DFT results

alpha-SeO2 / r2SCAN+D3(BJ) / median energy of the optical transitions 7.221 eV
PbHgSe2 (P4/mmm) / PET-OMat-S (machine-learned potential) (remark: without LO-TO splitting) / highest zone-center phonon 121 cm-1